Formula & Symmetry & Theory & Remark & Hole mass (harmonic mean over directions) [m_e] \\
\hline
Mg1 S1 Se1 Te1 Zn2 & P1 & GGA-PBEsol & doubtful & 0.576 \\
Mg$_3$Hg$_2$ZnTe$_6$ & P3m1 & GGA-PBEsol & doubtful: the gap is so narrow that the bands may be inverted & 0.095 \\
Ge3S5Se & Cm & TASK & doubtful & 0.516 \\
Mg$_5$ZnTe$_3$Se$_3$ & R3 & OFR2 & - & 0.454 \\